Simulation summary

formula & system & method & remark & C_Q(¹⁷O) [MHz] \\
\hline
InGaZnO$_4$ (amorphous, quench rate = 3 K/ps) & O atom (bonded to 1 In, 1 Ga and 1 Zn; 3.00 Å from the defect) at an O vacancy holding one H (charge -1; as H on metal; the missing O was bonded to 2 Ga and 2 Zn; nearest metals Zn at 1.3 Å, Zn at 1.6 Å, Ga at 2.3 Å, In at 2.8 Å and Ga at 3.2 Å) & LAK on r2SCAN geometries & such values missed their lab check; a learned potential made the glass; it may ionize in a larger cell; metals trap two of the electrons, and in HSE06 such forms are almost never as stable as charge +1 & 4.94 \\
amorphous ternary oxide containing indium and zinc in a mole ratio of 1 to 1 & O atom (bonded to 3 In and 1 Zn at 2.04 to 2.34 Å), non-defective cell, melt-quench realization 1 & r2SCAN with semicore states & such values missed their lab check; a learned potential made the glass & 3.94 \\
amorphous multicomponent oxide with In, Ga and Zn cations in a mole ratio of 1:1:2 & O atom (bonded to 3 In and 1 Zn at 1.96 to 2.30 Å), non-defective cell, melt-quench realization 5 & HSE06 on r2SCAN geometries & such values missed their lab check; a learned potential made the glass & -2.02 \\